Simulation summary

1. surface of dried amorphous SiO2, with exposed Si atoms under strain and 1.4 free OH per square nanometre, surface O atom (bonded to Si, and to In of the adsorbate; 0.8 Å below the adsorbate-free surface's top heavy atom) beside reacted InMe3 (split into C2H6In (on O) and CH3 (on Si)), coverage 0.69 per nm²: r²SCAN+rVV10 (remark: one small patch, and a learned potential made the glass; the surface is metastable, as it has a lower form; other products may be lower) oxygen–silicon bond length 1.58 angstrom, O–In bond length to the adsorbate 2.04 angstrom